First-principles data

formula & space group & case & method & relative change in the (11$\bar{2}$0) interplanar spacing [%] \\
\hline
h-zirconium ruthenium phosphide & P$\bar{6}$2m, no. 189 & biaxial ε$_∥$ = -1%, (11$\bar{2}$0) plane & r2SCAN & 0.921 \\
RbY2TlSe4 & P-6m2 & +2% biaxial strain in the (11-20) plane & HSE06 & -1.170 \\
Sn$_3$Cu$_5$Ni$_4$ & P3m1, no. 156 & biaxial ε$_∥$ = +0.5%, (11$\bar{2}$0) plane & r2SCAN & -0.486 \\